At the HSEsol level, a (001) film of ZrNb2Mo2 (slab thickness of about 9 Å, surface indexed in the ordered cell) shows a theoretical band gap of 0.00 eV.

At the PBEsol level, the La6NbO12(10-11) surface (space group R-3, no. 148) (13.2 Å thick film) shows a workfunction of 5.29 eV.

According to r²SCAN, the PtPd6Au2(100) surface (space group C2/m, no. 12) (16.7 Å thick film) has a D(E) averaged from about 0.2 eV below to about 0.2 eV above EF of 1.507 states/eV per atom.

According to PBEsol, a neutral Nb vacancy (site 4 of 6) in Nb14WRh (space group Cmmm) (32-atom cell, from the pure elements) has a defect formation energy of 3.44 eV.

According to r²SCAN, Ru replacing Rh (RuRh) (site 2 of 5) in CrFeRh14 (space group P4/mmm, no. 123) (sublattice concentration 1/28) has an a-axis lattice constant of 5.360 angstrom, a unit cell dimension c of 7.587 angstrom, an average distance from the impurity site to the 12 nearest atoms of 2.676 angstrom and a relative variation of the volume per atom of 0.006 %.

According to LDA, TlCl2Br (space group Cm, no. 8) (remark: doubtful) has a hole eff. mass (directional harmonic avg.) of 1.988 mₑ.

At the r²SCAN level, Ba replacing Y (BaY) in LaYP2 (space group P4/mmm, no. 123) (sublattice concentration 1/8) shows a substitution energy of 1.99 eV.

According to PBEsol, Ca substituting for La (site 1 of 3) in La5Ru2Ga (space group Fmmm) (1 in 20) has an a-axis lattice constant of 11.03 angstrom, a lattice constant b of 11.04 angstrom, a unit cell dimension c of 13.75 angstrom, an average distance from the impurity site to the 4 nearest atoms of 3.107 angstrom and a relative variation of the volume per atom of 0.020 %.

At the LDA level, MgZn3Ag2F10 (space group Cm, no. 8) shows a conduction-band effective mass of 0.46 mₑ.

At the HSE06 level, the ilmenite-type ZnGeO3(10-11) surface (16.5 Å thick film) shows an ionisation energy of 8.13 eV.

At the v2-sregTM level, a neutral vacancy on the Sb sublattice (VSb) (10-fold site) in Hf5Sb3 (space group Fmmm, no. 69) (simulation box of 32 atoms) shows a D(E) averaged from about 0.4 eV below to about 0.4 eV above EF of 0.663 states/eV per atom.

According to HSE06, the ordered K0.4Li0.6Br(010) surface (space group C2/m, no. 12) (6.3 Å thick film) has a theoretical min. direct gap of 4.948 eV.

According to r²SCAN+D4, Sb replacing S (SbS) (site 1 of 3) in SrPS3 (space group P21/c, no. 14) (sublattice concentration 1/24) has a M_tot per cell of 1 Bohr magnetons and a maximum spin magnetic moment on a single atom of 0.279 Bohr magnetons.

According to r²SCAN+rVV10, the (10-10) surface of LaScCu4 (space group P6/mmm) (7.3 Å film) has a D(E) averaged from about 0.2 eV below to about 0.2 eV above EF of 0.733 states/eV per atom.

At the HSE06 level, Ni3CuAl6 (space group P3m1) shows a formation energy per atom of -0.58 eV atom⁻¹.

At the MS1 level, the (100) surface of NaCd2InS4 (space group I-42m) (15.1 Å film) shows an electron affinity of 4.29 eV.